{"compound": "HgAsP", "space_group": "Pmma", "system": "1:1 superlattice", "method": "mBEEF", "remark": "doubtful: it includes the strain energy of another functional's geometry", "ΔE_f [eV per atom]": 0.1}